Within HSE06@PBE, ordered Ga0.5Al0.5N (P3m1) (under biaxial strain of +1.5% in the (0001) plane) is found to have a calculated electronic band gap of 3.8 eV.
Within DFT-PBEsol, fluorite-type CoSi2 (Fm-3m) (+0.8% biaxial strain in the (001) plane) is found to have a lowest zone-center optical phonon frequency (negative if imaginary) of 330.1 1/cm.
Within DFT-PBE, Tl2ZnZrS4 (C2/m) (under biaxial strain of +3% in the (001) plane, other dimensions fixed) is found to have an effective mass of electrons of 0.61 m_0.
WSO6 (P4/mmm) was studied in MACE-MPA-0 (machine-learned potential), where its lowest zone-center optical phonon frequency (negative if imaginary) equals -578.9 1/cm.
Within r2SCAN+rVV10, MgGe2ZrO5 (P3m1) (remark: doubtful) is found to have a lattice constant c of 15.27 angstrom.
Within PET-OMat-S (machine-learned potential), ZrPtGe (F-43m) is found to have a lowest zone-center optical phonon frequency (negative if imaginary) of 167.3 1/cm.
Within GLLB-SC, K2PtC2 (P-3m1) (under biaxial strain of +1% in the (0001) plane) (remark: doubtful: the differences between the cells may be largely numerical noise or rounding) is found to have a hole eff. mass (directional harmonic avg.) of 0.576 m_0.
Within PBE+D3(BJ), delta-GaSe (under biaxial strain of +4.5% in the (0001) plane) is found to have an E_strain of 29.56 meV/atom and an average in-plane normal stress (+ tensile, − compressive) of 4.005 GPa.
Within PET-MAD-S 1.6 (machine-learned potential), Hg2Cd4Se3Te3 (P3m1) is found to have an atomic volume of 32 A^3/atom.
Within MACE-MPA-0 (machine-learned potential), NaLaMn2O6 (P4/mmm) (remark: not the ground state; without LO-TO splitting) is found to have a maximum zone-center phonon frequency (no LO-TO splitting) of 520 1/cm.
Within DFT-PBE, TiHfCN (P4/mmm) (+2% biaxial strain in the (001) plane) is found to have a lowest zone-center optical phonon frequency (negative if imaginary) of 211.3 1/cm.
KBiSn2O6 (Amm2) was studied in DFT-PBE, where its calculated direct band gap equals 1.759 eV.
Within PET-OMAD-S (machine-learned potential), Ti4V3N7 (C2/m) (remark: without LO-TO splitting) is found to have a maximum zone-center phonon frequency (no LO-TO splitting) of 634 1/cm.
PbGeSi4 (P3m1) was studied in PET-MAD-S 1.6 (machine-learned potential) (remark: without LO-TO splitting), where its maximum zone-center phonon frequency (no LO-TO splitting) equals 484 1/cm.
Within CHGNet 0.3.0 (machine-learned potential), ordered PtGe0.25Si0.75 (Pm) (+0.8% uniaxial deformation along [010]) is found to have an atomic volume of 16 A^3/atom.
Within DFT-PBE, HfNbCrN3 (P3m1) (+1% uniaxial deformation along [0001]) is found to have a net magnetic moment μ of 0.4 μB/atom.
Within WC, NaAg4Bi2 (R-3m) is found to have a calculated electronic band gap of 0.0 eV.
Li3CuF6 (Pna21) was studied in LAK, where its largest on-site spin moment equals 1.183 μB.
Zn2HfO4 (Fd-3m) was studied in SevenNet-0+D3(BJ) (machine-learned potential) (remark: without LO-TO splitting), where its maximum zone-center phonon frequency (no LO-TO splitting) equals 778 1/cm.
Within CHGNet 0.3.0 (machine-learned potential), Zr2Nb3C2N3 (R3m) is found to have an atomic volume of 12 A^3/atom.
Within DFT-PBEsol, Au4GeSiSb4 (Amm2) is found to have a lattice parameter a of 12.66 angstrom, a length of lattice vector b of 3.123 angstrom, a lattice constant c of 11.64 angstrom, a density of 9.932 g cm⁻³ and a ⟨d_NN⟩ of 2.602 angstrom.
Within PET-MAD-S 1.6 (machine-learned potential), PbSe (F-43m) (remark: doubtful: it includes the strain energy of another functional's geometry) is found to have a formation energy from the elements of -0.4 eV/atom. In the lab, PbSe (Fm-3m) shows a formation enthalpy of -0.5332 eV/atom (298 K).
Within DFT-PBE, Fe3Pt6Ni2Ag (C2/m) is found to have a net magnetic moment μ of 1.1 μB/atom.
Within DFT-PBEsol, beta-Si3N4 (9 GPa) is found to have an effective mass of electrons of 0.49 m_0. In the lab, Si3N4 (amorphous) shows an electron mass of 0.5 m_e (film, approximate value).